Computed values

PtCo3SiS2 [R-3m] by DFT-PBEsol -> density 8.435 g/cm³, mean distance to the nearest neighbour 2.256 Å, lattice constant a 4.852 Å, lattice constant c 13.44 Å, mean distance from the Si site to its 8 nearest neighbours 2.534 Å
HfZrO4 [P2_1/c] by DFT-PBEsol (remark: without LO-TO splitting) -> highest zone-center phonon frequency 784 cm-1